With rev-vdW-DF2, we obtain for the elementary step NH$_2$* → NH* + H* on D0₂₃-type ZrAl$_3$(110) with Al termination (remark: not checked against measurements) a reaction energy (each species adsorbed separately) of 0.17 eV.

With HSE06 ΔSCF on r²SCAN+rVV10 geometries, we obtain for a C atom (in C8H19N2Ta; bonded to N and 3 C) of the adsorbed product of the step O-H* + O-Ta(NtBu)(NEt2)2* → (O)2Ta(NtBu)(NEt2)* + HNEt2 (earlier: Ta(NtBu)(NEt2)3 binds at O-H and loses NEt2 as HNEt2) on amorphous InGaZnO4 with 6.9 OH per nm² (coverage 0.86 per nm²) (remark: its lab check passed, but had no case like this; one small patch, and a learned potential made the glass; the surface is metastable, as it has a lower form; the product may have lower forms) a core-level C 1s binding energy (from the vacuum level of the adsorbate-free surface, calibrated to one measured line) of 290.15 eV.

With rev-vdW-DF2, we obtain for an ordered monolayer of the carboxylic acid C12H24O2 (R-COOH → RCOO* + ½ H2, R = undecyl) on bare W(110) (4.72 molecules per nm², 1 per cell) (remark: not checked against measurements; a carboxylate has bent over, and binds through its carbon too) a reaction energy per molecule (from the uncoated surface and the gas, negative if favourable) of -3.07 eV and a reaction energy per area (from the uncoated surface and the gas, negative if favourable) of -14.5 eV/nm².

Calculations on the reaction Ni(CH2CHCH2)(Cp)* → Ni(CH2CHCH)(Cp)* + H* on Ni/Si-terminated NiSi(010) (axes b < a < c) with harmonic transition-state theory on optB88-vdW//rev-vdW-DF2 (remark: the same calculation in rev-vdW-DF2 missed its lab check on barriers) yield a log10 of the forward rate constant in s⁻¹ (200 °C) of 5.6, a log10 of the forward rate constant in s⁻¹ (300 °C) of 6.9, a log10 of the forward rate constant in s⁻¹ (400 °C) of 7.9 and a log10 of the reaction probability per collision from the gas (300 °C) of 0.0.

With DFT-PBEsol, we obtain for a single Pt adatom at an A step (with a square microfacet) of Os(0001) (remark: the same calculation in r2SCAN+rVV10 missed its lab check on metal adatoms) an adsorption energy at the step's foot, from the free atom (negative if bound) of -7.342 eV.

Calculations on a Mo$_\text{Ga}$ center in luzonite Ga$_3$AlAs$_4$ (P-43m) (chemically ordered alloy) with DD-RSH-CAM yield a highest stable charge of 1 e and a lowest stable charge of -1 e.

Calculations on a C vacancy with added 2 H near the interface of SiO2 on the polar faces of 4H-SiC (3.8 Å into the 4H-SiC from interface 1, the Si face, (0001), of 4H-SiC against SiO2) with TASK (remark: one site in one model; shallow levels aren't counted) yield a stable charge with the Fermi level at the VBM of 4H-SiC of 2 e and a stable charge with the Fermi level at the CBM of 4H-SiC of -2 e.

With DFT (r2SCAN), we obtain for Zr on Y's site next to Zr on Y's site in cubic Y2O3 (Ia-3) (charge 0, on the Y site with 6 O at 2.25 to 2.33 Å) (remark: such values missed their lab check) an initial-state O 1s binding-energy shift from the perfect crystal (one atom 1.3 Å from the defect's centre) of 0.52 eV, an initial-state O 1s binding-energy shift from the perfect crystal (one atom 2.6 Å from the defect's centre) of 0.29 eV, an initial-state O 1s binding-energy shift from the perfect crystal (mean over 2 atoms 2.8 Å from the defect's centre) of 0.29 eV, an initial-state O 1s binding-energy shift from the perfect crystal (one atom 2.9 Å from the defect's centre, the lower in value of 2 sorts there) of 0.20 eV, an initial-state O 1s binding-energy shift from the perfect crystal (mean over 2 atoms 2.9 Å from the defect's centre, the higher in value of 2 sorts there) of 0.32 eV and an initial-state O 1s binding-energy shift from the perfect crystal (one atom 3.3 Å from the defect's centre) of 0.14 eV.

With ωB97M-V/SMD//B3LYP-D4, we obtain for the scission by aqueous HF$_2$⁻ of the Ti–N bond in a Ti(OH)$_3$-NHTi(OH)$_3$ cluster modeling the oxidized surface of titanium nitride (with 3 extra explicit water molecules and 1 M etchant, route where the new group first attaches to the metal) (remark: this method missed its lab check; the change with temperature is unreliable; the metal has fewer neighbors than in many solids, so may react far more easily than its film; the metal may hold too few waters; ωB97M-V's barriers on metals are below measured ones; forms with a further bridge, which can be much lower, were left out) a Gibbs energy barrier at 80 °C (largest rise from the reactants or any minimum reached first) of 18.1 kJ/mol and a log10 of the Eyring rate per bond in s⁻¹ (80 °C, 1 mol/L of etchant) of 10.2.

With DFT (r2SCAN), we obtain for a Bi$_\text{S}$ center in zinc-blende ZnS (F-43m) (remark: the spin is unsure) a unpaired electrons (charge +2) of 3, a unpaired electrons (charge +1) of 2, a unpaired electrons (charge 0) of 1, a unpaired electrons (charge -1) of 0.0, a local moment on the Bi atom (charge +2, in its PAW sphere) of 1.38 μB and a local moment on the Bi atom (charge +1, in its PAW sphere) of 0.87 μB.

Calculations on the reaction CH3OH* → CH3O* + H* on Mo(110) precovered with 1.1 PhMe per nm² (1.75 nm² cell) with r²SCAN+rVV10//rev-vdW-DF2 (remark: the same calculation in rev-vdW-DF2 missed its lab check on clean surfaces' barriers) yield an activation barrier from the adsorbed reactant of 0.24 eV and a reverse activation barrier from the separately adsorbed products of 1.99 eV.

Calculations on Ag diffusion along the Σ17 (410)[001] symmetric tilt grain boundary in fcc Cu with DFT-PBEsol (remark: the same calculation in r2SCAN missed its lab check) yield a segregation energy from its most stable site in bulk Cu (negative if bound) of -0.84 eV.

Calculations on the H$_\text{i}$–H$_\text{i}$ complex in zinc-blende indium phosphide (charge 0, D2d symmetry, local vibrational mode: the 3rd highest of 3, mainly a rattling of the whole H2 molecule) with DFT (r2SCAN) yield a harmonic wavenumber of 551 cm-1, a harmonic wavenumber (64-site cell, one k-point) of 564 cm-1 and a harmonic wavenumber (D in place of H at both of the defect's H) of 399 cm-1.

With r²SCAN+rVV10, we obtain for one N2 molecule in amorphous TiSi2O6 (at one cell's bottleneck, in a ring of 2 Ti, 4 Si and 6 O atoms, centred 1.89 Å from the nearest atom of the undisturbed glass, closest contact N to O 2.52 Å) (remark: a learned potential made the glass) a length of the hop over the barrier of 5.9 Å, a largest net move of an atom of the glass in the hop over the barrier of 0.5 Å, a barrier of that single hop from its shallower side (at coarser settings) of 0.30 eV and a barrier of that single hop from its deeper side (at coarser settings) of 1.28 eV.

Calculations on Ge on Zr's site next to Hf on Zr's site in monoclinic ZrO2 (P21/c) (charge +1, spin 1/2, about C1 symmetry, nucleus: Ge with 6 O at 1.85 to 2.15 Å, part of the defect, 2.88 Å from the atom with the most spin) with hybrid DFT (HSE06) yield a quadrupole coupling eQVzz/h of ⁷³Ge of -21.9 MHz, a field-gradient asymmetry η of 0.09, a net spin on the atom (in its Voronoi cell) of -0.003 electrons, a net p spin on the atom (in its PAW sphere) of -0.002 electrons and a net d spin on the atom (in its PAW sphere) of -0.001 electrons.

With RPBE on rescaled r²SCAN geometries, we obtain for an unsupported (111) film with a thickness of 1.91 nm, made of tantalum nitride (Fm-3m) (15 atomic layers, symmetric Ta termination) (remark: not checked against measurements) an excess energy over the bulk crystal (0 K, surplus atoms referred to Ta metal) of 0.158 eV/atom and an excess energy per nominal surface area (0 K, surplus atoms referred to Ta metal) of 2.23 J/m².

Calculations on an O atom (bonded to 3 Ga at 1.86 to 1.96 Å) in amorphous In-Ga-Zn-O (In:Ga:Zn = 1:4:1) (quenched structure 7, no defects) with r²SCAN with semicore states (remark: such values missed their lab check; a learned potential made the glass) yield a quadrupole coupling C_Q of ¹⁷O of 6.59 MHz.

Calculations on a Ga atom (bonded to 4 O; 3.68 Å from the defect) at an O vacancy (charge 0; the missing O was bonded to 1 In and 2 Zn; nearest metals Zn at 1.7 Å, Zn at 1.8 Å, In at 1.8 Å, In at 3.2 Å and Ga at 3.5 Å) in amorphous In-Ga-Zn-O (In:Ga:Zn = 3:1:2) with DFT (r2SCAN) (remark: such values missed their lab check; a learned potential made the glass) yield a quadrupole coupling C_Q of ⁷¹Ga of 9.8 MHz and a field-gradient asymmetry η of 0.81.

Calculations on an O atom (of a hydroxyl; neighbours Ga at 2.10 Å (which has 6 O), In at 2.13 Å (6 O), In at 2.33 Å (5 O); H at 0.980 Å; 0.98 Å from the defect) at interstitial H (charge +1; as a hydroxyl; nearest metals Ga at 2.3 Å, In at 2.4 Å, Ga at 2.5 Å, In at 2.7 Å and Ga at 2.8 Å) in amorphous In-Ga oxide (In:Ga = 1:5) (1 eV broadening, energy scale calibrated to ZnO's measured peak) with LAK with a full core hole on r²SCAN geometries (remark: not checked against measurements; a learned potential made the glass) yield a peak cross-section of the O K-edge absorption (1st of 3 peaks) of 0.60 Mb, a peak cross-section of the O K-edge absorption (2nd of 3 peaks) of 1.43 Mb and a peak cross-section of the O K-edge absorption (3rd of 3 peaks) of 1.02 Mb.

Calculations on the Va$_\text{Mg}$–Ti$_\text{Mg}$ complex in B1 magnesium oxide (global-minimum configuration found for each charge state) with hybrid DFT (HSE06) (remark: not checked against measurements) yield a relaxation volume (charge -2, Fermi level at the valence band top) of 8.0 Å³ and a relaxation volume (charge -2, Fermi level at the conduction band bottom) of -12.6 Å³.

Calculations on the reaction Co(iPr-amd)2(g) + 2 SiH3CH3(g) → CoSi2(s) + 2 HiPr-amd(g) + C2H4(g) + 3 H2(g) (HiPr-amd: N,N'-diisopropylacetamidine, iPr-amd: N,N'-diisopropylacetamidinate) with rev-vdW-DF2 (remark: this method missed its lab check, putting depositions too far uphill) yield an electronic reaction energy of -1.81 eV, a reaction free energy with each gas at 1 bar (200 °C) of -3.71 eV, a reaction free energy with each gas at 1 bar (300 °C) of -4.08 eV and a reaction free energy with each gas at 1 bar (400 °C) of -4.46 eV.

Calculations on a parallel-stacked AlS bilayer (GaSe structure) along the AbbA BccB → AbbA CaaC sliding path (site order: bottom to top, uppercase = anion) with r²SCAN+rVV10 yield a lattice constant (fixed at the lone layer's) of 3.557 Å.

Calculations on a Si atom (bonded to 3 O at 1.63 to 1.64 Å and 1 Si at 2.33 Å; 1.3 Å from the defect's centre; 5.2 Å into the amorphous SiO2 from the interface) at an O vacancy (charge 0; 5.8 Å into the amorphous SiO2 from the interface) in a stack of layer of (100)-oriented o-Hf$_{0.5}$Zr$_{0.5}$O$_2$ with an amorphous SiO$_2$ underlayer with HSE06 ΔSCF (remark: atoms' shifts narrowly missed their lab check; one small model of the interface; the alloy is an ordered stand-in; the frozen core made Si's shifts 12% too large in test molecules) yield a core-level Si 2p binding-energy shift (relative to the same atom without the defect) of -0.66 eV.

With LAK ΔSCF on r²SCAN geometries, we obtain for an O atom (neighbours Ga at 1.82 Å (which has 4 O), Zn at 1.91 Å (4 O), Zn at 1.94 Å (4 O); 2.64 Å from the defect) at interstitial H (charge -1; as H on metal; nearest metals Zn at 1.6 Å, Ga at 1.9 Å, Ga at 2.7 Å, Zn at 2.7 Å and Zn at 3.6 Å) in amorphous In-Ga-Zn-O (In:Ga:Zn = 1:3:2) (remark: not checked against measurements; a learned potential made the glass; usually not the lowest form at this charge; without the cell's charged background, about 0.2 eV higher per unit of positive charge) a core-level O 1s binding-energy shift (relative to its element's mean in the defect-free film) of -0.81 eV.

Calculations on the La$_\text{Al}$–Ga$_\text{Al}$ complex in corundum (alumina) (charge -1, spin 1/2, about C1 symmetry, nucleus: O with 3 Al at 1.79 to 1.91 Å and 1 Ga at 2.00 Å, 2.0 Å from the atom with the most spin) with hybrid DFT (HSE06) (remark: this charge is never the stable one) yield a net p spin on the atom (in its PAW sphere) of 0.069 electrons.

Calculations on the reaction CoCp2(g) + 1/3 (CH3)2NNH2(g) → Co(s) + 2 CpH(g) + 2/3 HCN(g) with rev-vdW-DF2 (remark: this method missed its lab check, putting depositions too far uphill) yield an electronic reaction energy of 0.64 eV, a reaction free energy with each gas at 1 bar (200 °C) of -0.48 eV, a reaction free energy with each gas at 1 bar (300 °C) of -0.69 eV and a reaction free energy with each gas at 1 bar (400 °C) of -0.90 eV.

With rev-vdW-DF2, we obtain for the band of the torsion of OH bonded to B (mixed with the skeletal bend at B bonded to three O; the lower in wavenumber of 2 such; 2 modes per cell) at the reacting site before the step B-O-H* + Hf(NMe2)4 → B-O-Hf(NMe2)3* + HNMe2 (earlier: BCl3 binds at O-H and loses Cl as HCl, then H2O replaces the grafted group's Cl with OH, releasing HCl (twice)) on α-cristobalite SiO2(101) with 4.9 single silanols per nm² (1.6 nm² cell) (remark: not checked against measurements; less sure, as it couples to atoms that were held) an infrared intensity (per cell, field normal to the surface) of 82 km/mol.

Calculations on the band of the Ru-C stretch of C bonded to O and Ru (one mode per cell) at the reacting site after the step Ni(CO)4 → Ni(CO)3* + CO* on bare ruthenium (0001) substrate (1.0 nm² per periodic cell) with rev-vdW-DF2 (remark: the product may have lower forms) yield a mean length of the stretching bonds of 1.895 Å.

Calculations on the recoil ejection of GeCl from the surface of Cl-terminated Ge(100)-(2×1) (one Cl per dimer atom) (single MD trajectory, GeCl launched as one body with 10.4 eV at 50° to the outward normal in a random unobstructed azimuth, anchored by 3 Ge-Ge bonds, Ge 2.03 Å under the highest atom, 1.28 nm² cell, 0 K) with r²SCAN molecular dynamics yield a magnetic moment within the GeCl's atomic spheres (at 148.96 fs) of 0.00 μB, a magnetic moment within the GeCl's atomic spheres (at 174.03 fs) of 0.00 μB, a magnetic moment within the GeCl's atomic spheres (at 203.47 fs) of 0.00 μB, a magnetic moment within the GeCl's atomic spheres (at 243.37 fs) of 0.22 μB and a magnetic moment within the GeCl's atomic spheres (at 288.73 fs) of 0.29 μB.

With hybrid DFT (HSE06), we obtain for Li on Al's site next to Mg on Al's site in wurtzite AlN (P63mc) (charge -1, spin 1, about Cs symmetry, nucleus: Li with 4 N at 1.92 to 2.23 Å, part of the defect, 2.15 Å from the atom with the most spin) a net p spin on the atom (in its PAW sphere) of 0.008 electrons.

Calculations on the aqueous cleavage of the Si-O bond of SiF3-OZr(OH)3 (a cluster model of a silicate of Zr) by F⁻ (3 further explicit waters, etchant at 1 mol/L, associative path) with B3LYP-D4/C-PCM (remark: this method missed its lab check; the metal has fewer neighbors than in many solids, so may react far more easily than its film; the metal may hold too few waters; forms with a further bridge, which can be much lower, were left out) yield a Gibbs energy rise at 25 °C (between the two points that set ωB97M-V's barrier) of 41.7 kJ/mol.

With r²SCAN+rVV10, we obtain for vacancy-compensated Ca-doped HfO$_2$ in the antipolar Pbca structure, 6.25% Ca on cation sites, 3.12% V_O on O sites (in-plane lattice fixed to the polar phase's (001) plane at +2% biaxial strain, most stable orientation of this phase, one Hf$_{30}$Ca$_2$O$_{62}$ special quasirandom structure) a mean Bader charge of Ca of 1.59 e, a mean Bader charge of Hf of 2.72 e and a mean Bader charge of O of -1.37 e.